DFT results

crystal & system & method & remark & result \\
\hline
the reaction Zn(C2H5)(hfac)* → Zn(hfac)* + C2H5* on Ir(111) & hfac: hexafluoroacetylacetonate & harmonic transition-state theory on RPBE//rev-vdW-DF2 & the reactant is unbound in this method, so this means little & log10(k$_{f}$/s⁻¹) at 200 °C 11.3; log10(k$_{f}$/s⁻¹) at 300 °C 11.5; log10(k$_{f}$/s⁻¹) at 400 °C 11.7 \\
reaction MoCp2Cl2* + Si(CH3)3* → MoCp2Cl* + SiCl(CH3)3* on Mo(110) & - & harmonic transition-state theory on rev-vdW-DF2 & this method missed its lab check on barriers; the barrier may be far too high, as the path may not begin at the reactant's lowest pose & log10 of the forward rate constant in s⁻¹ at 200 °C, per site at unit coverages -17.3; log10 of the forward rate constant in s⁻¹ at 300 °C, per site at unit coverages -11.9; log10 of the forward rate constant in s⁻¹ at 400 °C, per site at unit coverages -8.1; log10 k$_{b}$ (s⁻¹ per site, unit coverages) at 300 °C -27.4 \\
reaction Ru(PhEt)* + O* → Ru(cyclo[C(CHCH3)CHCHCHCHCH])* + OH* on Ru(0001) & PhEt: ethylbenzene & harmonic transition-state theory on r2SCAN+rVV10//rev-vdW-DF2 & the same calculation in rev-vdW-DF2 missed its lab check on barriers; the barrier may be too low, as DFT didn't follow the whole path & log10 of the forward rate constant in s⁻¹ at 200 °C, per site at unit coverages -2.3; log10 of the forward rate constant in s⁻¹ at 300 °C, per site at unit coverages 0.4; log10 of the forward rate constant in s⁻¹ at 400 °C, per site at unit coverages 2.2; log10 k$_{b}$ (s⁻¹ per site, unit coverages) at 300 °C 0.6 \\
the reaction Rh(C2H4)(acac)* → Rh(C2H4)* + acac* on Rh(111) & acac: acetylacetonate & harmonic transition-state theory on optB88-vdW//rev-vdW-DF2 & the same calculation in rev-vdW-DF2 missed its lab check on barriers & log10(k$_{f}$/s⁻¹) at 200 °C 10.0; log10(k$_{f}$/s⁻¹) at 300 °C 10.5; log10(k$_{f}$/s⁻¹) at 400 °C 10.9; log10 k$_{b}$ (s⁻¹ per site, unit coverages) at 300 °C 10.7 \\